First-principles data

When the (001) surface of Ca-La-Ga compound CaLa3Ga4 [Pmmn] is calculated with DFT (PBEsol), the E_vac − EF is 2.77 eV.

When the (001) surface of samarium technetium silicide SmTc2Si2 [I4/mmm] (same facet, different termination) is calculated with DFT (r2SCAN), the E_vac − EF is 2.54 eV.

When the (101) surface of bismuth indium telluride BiIn3Te4 [I4/mmm] is calculated with r2SCAN+rVV10, the E_vac − EF is 4.39 eV.

When the (101) surface of KIr2PtGa4 [P4/mmm] is calculated with DFT (r2SCAN), the E_vac − EF is 4.03 eV.

When the (331) surface of Ti-W-Ni compound Ti2WNi [Fm-3m] (treated as non-magnetic) is calculated with DFT (r2SCAN), the E_vac − EF is 4.22 eV.

We ran DFT (r2SCAN) on the (331) surface of Hf2ReIr [Fm-3m] and found that its E_vac − EF is 4.24 eV.

We ran DFT (r2SCAN) on the (012) surface of Ta3NbNi2 [Cmmm] (no spin) and found that its E_vac − EF is 4.14 eV.

When the (110) surface of hafnium tantalum niobium carbide Hf2TaNbC4 [Imma] is calculated with DFT (r2SCAN), the E_vac − EF is 3.45 eV.

We ran DFT (r2SCAN) on the (001) surface of titanium niobium carbide Ti5NbC4 [C2/m] and found that its E_vac − EF is 3.10 eV.

We ran r2SCAN+rVV10 on the (101) surface of gold oxide AuO2 [Pnma] and found that its E_vac − EF is 6.81 eV.

We ran DFT (r2SCAN) on the (0001) surface of ordered W1.5Mo1.5Al [R32] and found that its E_vac − EF is 4.33 eV.

We ran DFT (r2SCAN) on the (023) surface of Zr4GeN2 [Cmcm] and found that its E_vac − EF is 3.39 eV.

When the (10-10) surface of zirconium aluminum carbide Zr4AlC3 [P6_3/mmc] is calculated with DFT (r2SCAN), the E_vac − EF is 3.33 eV.

When the (331) surface of cobalt beryllium silicide Co2BeSi [Fm-3m] is calculated with DFT (r2SCAN), the E_vac − EF is 4.75 eV.

When the (010) surface of HfNb4C3NH [Cm] is calculated with DFT (r2SCAN), the E_vac − EF is 3.35 eV.

We ran DFT (r2SCAN) on the (100) surface of WNi9Zn2 [I4/mmm] and found that its E_vac − EF is 4.74 eV.

When the (010) surface of lanthanum ruthenium silicide LaRuSi2 [Cmcm] is calculated with DFT (r2SCAN), the E_vac − EF is 4.63 eV.

We ran DFT (LDA) on the (110) surface of LaGaN [P4/nmm] and found that its E_vac − EF is 2.70 eV.

We ran DFT (r2SCAN) on the (110) surface of titanium ruthenium aluminum silicide Ti3Ru6AlSi2 [Immm] and found that its E_vac − EF is 3.94 eV.

We ran DFT (r2SCAN) on the (001) surface of Pt2GaSi [P21/m] and found that its E_vac − EF is 4.16 eV.

When the (100) surface of cesium rubidium palladium germanide CsRbPdGe2 [P4_2/mcm] is calculated with r2SCAN+rVV10, the E_vac − EF is 2.05 eV.

When the (110) surface of Lu4Pd3 [I4/mmm] is calculated with r2SCAN+rVV10, the E_vac − EF is 3.44 eV.

We ran DFT (r2SCAN) on the (111) surface of double perovskite LiBa2OsO6 and found that its E_vac − EF is 3.26 eV.

When the (10-10) surface of hafnium tungsten selenide Hf9W4Se [P6_3/mmc] is calculated with DFT (r2SCAN), the E_vac − EF is 3.43 eV.

Experimentally, Mo2N (phase not stated) has a work function of 5.33 eV. When the (10-16) surface of molybdenum nitride Mo2N [P6_3/mmc] is calculated with DFT (r2SCAN), the E_vac − EF is 4.25 eV.

We ran DFT (r2SCAN) on the (101) surface of Pt-Cu compound PtCu [P4/mmm] and found that its E_vac − EF is 5.28 eV.

When the (151) surface of copper gold silicide Cu5Au4Si [Cmmm] is calculated with DFT (r2SCAN), the E_vac − EF is 5.01 eV.

We ran DFT (r2SCAN) on the (10-11) surface of hafnium gallium germanide Hf5GaGe3 [P6_3/mcm] and found that its E_vac − EF is 3.89 eV.

We ran DFT (r2SCAN) on the (100) surface of scandium carbide Sc3C2 [C2/m] and found that its E_vac − EF is 3.36 eV.

We ran DFT (r2SCAN) on the (101) surface of SrNi2B2C [I4/mmm] (treated as non-magnetic) and found that its E_vac − EF is 1.91 eV.

When the (01-16) surface of calcium tin telluride Ca8Sn2Te9 [P-3m1] is calculated with DFT (r2SCAN), the E_vac − EF is 4.37 eV.

We ran DFT (r2SCAN) on the (10-10) surface of Sc3NbN4 [P63/mmc] and found that its E_vac − EF is 2.82 eV.